| Formula | Symmetry | Method | Formation energy ΔEcp relative to the most competing phases [meV atom⁻¹] | Atomisation energy per atom [eV/atom] |
|---|---|---|---|---|
| Sr2YBiSe5 | C2/m | DFT (r2SCAN) | 10 | 4.30 |
| CoAlB3O7(OH) | Fmm2 | DFT (r2SCAN) | 60 | 5.97 |